Computed values

NiSi2 [Fm-3m], (111) surface, 12.5 Å film
functional: LDA (VWN)
density of states within about 0.2 eV of the Fermi level: 0.319 states/eV per atom